Calculated properties

Within PBEsol on r2SCAN geometries, beryllium at the aluminum position (BeAl) in Ni2Al3 (#164) (most stable of the symmetry-inequivalent sites, chemical-potential limits from the pure elements or the onset of spontaneous vacancies, other compounds neglected) (remark: not checked against measurements) is found to have a solution energy of Be under Ni-rich conditions, relative to bulk Be of -0.11 eV and a solution energy of Be under Al-rich conditions, relative to bulk Be of 0.93 eV.